Computed values

formula & case & functional & remark & result \\
\hline
clean 4H-SiC (11-20) & N atom (bonded to 2 C and Si, and to Si of the surface) of intact adsorbed SiMe3(NMe2), coverage 0.93 per nm² & r2SCAN on r2SCAN+rVV10 geometries & at best metastable, as a reacted form is lower & ground-state QTAIM charge of N -1.58 e; final-state partial charge on N from Bader analysis, including the charge of the core hole -1.37 e; adsorbate's uptake of Bader electrons in response to core ionisation (overstates the charge transfer) 0.20 \\
baddeleyite-type HfO2 & Al–W complex (Al_Hf–W_Hf), charge -1, spin 1, about C1 symmetry, nucleus: O with 1 W at 2.14 Å and 3 Hf at 2.15 to 2.26 Å, 2.14 Å from the atom with the most spin & r2SCAN on HSE06 geometries & in a test radical the isotropic part was over 25% off the all-electron value & ¹⁷O isotropic hyperfine coupling constant -3.13 MHz; electron–nuclear dipolar coupling constant T for ¹⁷O (A∥ = A_iso + 2T) 2.09 MHz \\